| Formula | Functional | Remark | Surface reaction energy ΔE, each adsorbate in its own cell [eV] |
|---|---|---|---|
| the reaction CH3NH* → CH3* + NH* on Al-terminated θ-CuAl2(001) | r2SCAN+rVV10//rev-vdW-DF2 | not checked against measurements | -0.82 |
| CH3CHCH_ad → CH3CCH_ad + H_ad on TiSi2(021) (C49 phase, Si termination, axes b > c > a) | r2SCAN+rVV10//rev-vdW-DF2 | not checked against measurements | 0.19 |